Simulation summary

ScSnTe (P4/nmm), (102) surface plane
functional: r2SCAN
surface energy: 0.38 J/m²